DFT results

formula & case & method & net spin on the atom (in its Voronoi cell) [electrons] \\
\hline
zinc-blende SiC & Be_Si, 3C polytype, charge 0, spin 1, about C2v symmetry, nucleus: Si with 4 C at 1.86 to 1.89 Å, 3.66 Å from the atom with the most spin, mean of 2 alike & r2SCAN on HSE06 geometries & 0.000 \\